Calculated properties

r2SCAN+U run on Ra₂CmMoO₆ (I4/mmm) finished: abs(ms) on Cm (SOC) = 6.10 Bohr magnetons, magnitude of the Mo spin magnetic moment with spin-orbit coupling = 0.52 Bohr magnetons
r2SCAN run on CoPdPt₂ (R-3m) finished: magnitude of the Co spin magnetic moment with spin-orbit coupling = 2.20 Bohr magnetons, magnitude of the Pd spin magnetic moment with spin-orbit coupling = 0.31 Bohr magnetons, magnitude of the Pt spin magnetic moment with spin-orbit coupling = 0.32 Bohr magnetons, total spin mag. moment incl. SO coupling = 3.01 μB per formula unit
r2SCAN+rVV10 run on Ba2MnTeSe2 (Pnma) finished: magnitude of the Mn spin magnetic moment with spin-orbit coupling = 4.17 Bohr magnetons
r2SCAN run on Hf2Fe (Fd-3m) finished: magnitude of the Fe spin magnetic moment with spin-orbit coupling = 2.14 Bohr magnetons
r2SCAN run on CoRh₁₂Pt₃ (P4/mmm) finished: magnitude of the Co spin magnetic moment with spin-orbit coupling = 2.30 Bohr magnetons
r2SCAN+U run on Bi₂FeF₁₁ (Ibam) finished: magnitude of the Fe spin magnetic moment with spin-orbit coupling = 3.99 Bohr magnetons
r2SCAN+U run on NaTl₂NpBr₆ (P2₁/c) finished: magnitude of the Np spin magnetic moment with spin-orbit coupling = 3.65 Bohr magnetons, total spin mag. moment incl. SO coupling = 3.88 μB per formula unit
r2SCAN+U+rVV10 run on FrCoBr₃ (P6₃/mmc) finished: magnitude of the Co spin magnetic moment with spin-orbit coupling = 2.66 Bohr magnetons
r2SCAN run on MnPt₉Zn₂ (P4/mmm) finished: magnitude of the Mn spin magnetic moment with spin-orbit coupling = 4.01 Bohr magnetons, total spin mag. moment incl. SO coupling = 4.04 μB per formula unit
r2SCAN run on AgPuO₄ (Cmmm) finished: magnitude of the Pu spin magnetic moment with spin-orbit coupling = 1.22 Bohr magnetons
r2SCAN run on Sc₃Zr₃MnSb₂ (P-62m) finished: magnitude of the Zr spin magnetic moment with spin-orbit coupling = 0.16 Bohr magnetons, magnitude of the Mn spin magnetic moment with spin-orbit coupling = 2.95 Bohr magnetons
r2SCAN+U run on Bi₅CoFe₄O₁₅ (P1) finished: magnitude of the Co spin magnetic moment with spin-orbit coupling = 2.73 Bohr magnetons, magnitude of the Fe spin magnetic moment with spin-orbit coupling = 3.76 Bohr magnetons
r2SCAN run on FrEuF3 (Pm-3m) finished: magnitude of the Eu spin magnetic moment with spin-orbit coupling = 6.68 Bohr magnetons, total spin mag. moment incl. SO coupling = 6.97 μB per formula unit
r2SCAN+rVV10 run on AmO2(IO3)2 (P21/c) finished: magnitude of the Am spin magnetic moment with spin-orbit coupling = 2.45 Bohr magnetons
r2SCAN+rVV10 run on Na₃CeAc₂S₆ (C2/m) finished: magnitude of the Ce spin magnetic moment with spin-orbit coupling = 0.98 Bohr magnetons, total spin mag. moment incl. SO coupling = 0.99 μB per formula unit
r2SCAN+U+rVV10 run on CsCuFe₂I₈ (C2/m) finished: magnitude of the Fe spin magnetic moment with spin-orbit coupling = 3.75 Bohr magnetons